According to DFT-r2SCAN, orthorhombic Cs1 In3 O5 (space group Pnma) has a per-atom electron population of the occupied Cs(5p) states of 5.9, a band center ε_5p − E_VBM of occupied Cs states of -6.96 eV, a per-atom electron population of the occupied In(5s) states of 0.6, a band center ε_5s − E_VBM of occupied In states of -4.35 eV, a per-atom electron population of the occupied In(5p) states of 0.7 and a band center ε_5p − E_VBM of occupied In states of -2.69 eV.
According to DFT-r2SCAN, Dy3Rh3Ga8 (space group Immm) has a N(EF) of 0.51 per eV per atom.
At the DFT-r2SCAN level, tetragonal Au2 Ba1 Ga1 Ge1 (space group I4̄m2) shows a barium 5d density of states at the Fermi energy per eV per barium atom of 0.53, a gold 5d density of states at the Fermi energy per eV per gold atom of 0.10, a gallium 4s density of states at the Fermi energy per eV per gallium atom of 0.084, a gallium 4p density of states at the Fermi energy per eV per gallium atom of 0.54, a germanium 4s density of states at the Fermi energy per eV per germanium atom of 0.063 and a germanium 4p density of states at the Fermi energy per eV per germanium atom of 0.47.
At the r2SCAN+rVV10 level, the 119Sn nuclear gamma resonance (NGR) spectrum of orthorhombic Pb2 S3 Sn1 (space group Imm2) shows a Sn Mössbauer isomer shift with respect to CaSnO₃ or SnO₂ of 3.84 mm/s, a Sn quadrupole splitting of 0.07 mm/s, a principal EFG component Vzz at the Sn site of -0.79 ×10²¹ V/m² and a ηQ(Sn) of 0.86.